| formula | symmetry | theory | electrons per atom (filled shells, Ge 4p) | band centre from the Fermi level (filled shells, Ge 4p) [eV] |
|---|---|---|---|---|
| Y6NiGe2 | P-62m | r2SCAN meta-GGA | 3.3 | -1.94 |